First-principles data

At the DFT (r2SCAN) level, a Ge dangling bond with mixed back-bonding (two Si, one Ge) near SiO2-covered relaxed Si0.25Ge0.75(001) (1.4 Å into the Si0.25Ge0.75 from interface 1, total charge 0, reaction: Ge• + HCl → Ge-Cl + H) (remark: one path at one site in one model; not checked against measurements) shows a reaction energy from separated reactants to separated products of 1.53 eV.

At the DFT (r2SCAN) level, Si dangling bond with two Si and one O back bonds near the Si(001)/HfO2 interface (0.6 Å into the Si from interface 2, the lower (001) face of Si against HfO2, total charge 0, reaction: Si• + HCl → Si-Cl + H) (remark: one path at one site in one model; not checked against measurements) shows a reaction energy from separated reactants to separated products of 0.38 eV.

According to hybrid DFT (HSE06), a Si dangling bond (backed by three N) near the interface of Si3N4 on the polar faces of Al0.25Ga0.75N (1.0 Å into the amorphous Si3N4 from interface 2, the N face, (000-1), of Al0.25Ga0.75N against Si3N4, total charge 0, reaction: Si• + HCl → Si-Cl + H) (remark: one path at one site in one model; the dangling bond's spin starts on another atom; not checked against measurements) has a reaction energy from separated reactants to separated products of 0.82 eV.

At the hybrid DFT (HSE06) level, a Si dangling bond (backed by two Si and one Ge) near the interface of nitrided SiO2 on Si0.75Ge0.25(110) strained to Si (0.9 Å into the Si0.75Ge0.25 from interface 2, total charge 0, reaction: Si• + H2 → Si-H + H) (remark: one path at one site in one model; this method missed its lab check) shows a reaction energy from separated reactants to separated products of 1.10 eV.

At the HISS level, a Si dangling bond (backed by three O) near the interface of SiO2 on Si(110) (4.3 Å into the amorphous SiO2 from interface 2, total charge 0, reaction: Si• + HF → Si-F + H) (remark: one path at one site in one model; may include a change elsewhere in the stack; not checked against measurements) shows a reaction energy from separated reactants to separated products of -1.12 eV.

At the LC-ωPBE level, Si dangling bond with two Si and one O back bonds near the Si(001)/Al2O3 interface (0.6 Å into the Si from interface 1, the upper (001) face of Si against Al2O3, total charge 0, reaction: Si• + HF → Si-F + H) (remark: one path at one site in one model; not checked against measurements) shows a reaction energy from separated reactants to separated products of -0.01 eV.

At the hybrid DFT (HSE06) level, silicon dangling bond with two Si neighbors and one O neighbor, near the interface of a Hf0.5Zr0.5O2/SiO2 bilayer on Si(001) (0.6 Å into the Si from interface 1, the upper (001) face of Si against SiO2, total charge 0, reaction: Si• + H2 → Si-H + H) (remark: one path at one site in one model; this method missed its lab check) shows a reaction energy from separated reactants to separated products of 1.01 eV.

At the HISS level, a Si dangling bond backed by two Si and one Ge near the interface of the HfO2/SiO2 stack on Si0.5Ge0.5(001) strained to Si (0.6 Å into the Si0.5Ge0.5 from interface 4, the lower (001) face of Si0.5Ge0.5 against SiO2, total charge 0, reaction: Si• + H2 → Si-H + H) (remark: one path at one site in one model; the same calculation in HSE06 missed its lab check) shows a reaction energy from separated reactants to separated products of 1.14 eV.